Calculated properties

r²SCAN+rVV10 gives CF4 adsorbed on Si(100)-(2×1), with one H on each dimer atom (coverage 0.85 per nm², intact) a shortest nonbonded F···Si distance between adsorbate F and surface Si of 3.54 Å and a largest C-F bond length change upon adsorption of 0.004 Å.